Simulation summary

We ran LAK on r²SCAN geometries on an In atom (bonded to 6 O; 3.28 Å from the defect) at interstitial H (charge -1; as a hydroxyl; nearest metals Ga at 2.5 Å, Ga at 2.5 Å, Zn at 2.6 Å, Zn at 3.0 Å and In at 3.3 Å) in amorphous InGaZnO4 (remark: such values missed their lab check, which had only other elements; a learned potential made the glass; it may ionize in a larger cell; metals trap two of the electrons, and in HSE06 such forms are almost never as stable as charge +1; includes a lasting rearrangement of the glass) and found that its quadrupole coupling C_Q of ¹¹⁵In is -206 MHz. When dicarbonyl(methylcyclopentadienyl)(nitrosyl)molybdenum adsorbed on clean Pt(111) (1.07 nm² supercell, gas pressure 10 Pa) is calculated with transition-state theory on optB88-vdW//r²SCAN+rVV10 (remark: not checked against measurements; its electronic state is in doubt), the log10 of the equilibrium fractional coverage by the intact molecule, ignoring reactions (250 °C) is 0.0. When the reaction Si-C + NH3 → Si-NH2 + H-C of one molecule with one Si-C bond in hydrogenated amorphous silicon carbonitride (SiCN:H) with 39% H (modelled as Si36N22C28H54) (at one 1.89 Å bond picked for a low product, with the attacked Si bonded to 1 H, 1 N and 2 C, and the leaving C to 1 H and 3 Si at angles of 90°, 110° and 146° to the bond, with the molecule beside it, before it reacts) is calculated with r²SCAN+rVV10 (remark: the glass is a bond-switching model), the Bader charge of the attacked Si is 2.83 e, the Bader charge of the leaving C is -2.10 e, the Bader charge of the molecule's N is -1.19 e and the Bader charge of the transferred H is 0.40 e. When the Ne–Ti pair (neutral atoms, isolated) (pair energy minus the sum of the isolated-atom energies, lowest state found) is calculated with scalar-relativistic ωB97M-V (remark: not checked against measurements), the interaction energy (0.125 Å apart) is 10904.4 eV, the interaction energy (0.15 Å apart) is 7949.1 eV, the interaction energy (0.2 Å apart) is 4573.0 eV, the interaction energy (0.25 Å apart) is 2850.7 eV, the interaction energy (0.3 Å apart) is 1906.5 eV and the interaction energy (0.35 Å apart) is 1350.5 eV.